Simulation summary

Within r2SCAN, an O dangling bond (backed by one Si) with added CH3 near the interface of SiO2 on the polar faces of 4H-SiC (3.3 Å into a-SiO2 from interface 1 (a-SiO2 on Si-face (0001) 4H-SiC)) (remark: one site in one model; the site was built around H, so may be tight; a lower structure may be missing; not checked against measurements) is found to have an energy released on binding a free CH3 radical (positive if bound), charge 0 throughout of 3.16 eV, a binding energy (positive if bound) relative to a free CH3 radical (Fermi level at the VBM of 4H-SiC) of 3.74 eV, a binding energy (positive if bound) relative to a free CH3 radical (Fermi level at mid-gap of 4H-SiC) of 2.45 eV and a binding energy (positive if bound) relative to a free CH3 radical (Fermi level at the CBM of 4H-SiC) of 1.15 eV.